Crystal	Symmetry	Functional	Result	expt.
LaTa2B2C	I4/mmm	DFT (r2SCAN)	volume 15.2 Å³/atom	-
orthorhombic BaMn$_{2}$O$_{4}$	Ama2, no. 40	r²SCAN+U+rVV10	largest atomic moment 3.22 μB; magnetisation 0.00 T; lead of parallel spins over the best other order -39.9 meV per magnetic atom	-
cubic Li$_{2}$BeH$_{4}$	Fd-3m, no. 227	DFT (r2SCAN)	density 0.87 g/cm³; energy above competing phases 81 meV/atom; cohesive energy 2.60 eV/atom	-
Ti$_{2}$InN MAX phase	-	DFT (r2SCAN)	density 6.52 g/cm³; energy above competing phases -60 meV/atom; cohesive energy 5.35 eV/atom; states at Fermi level 0.56 per eV per atom	density 6.54 g/cm³ (theoretical density from lattice parameters)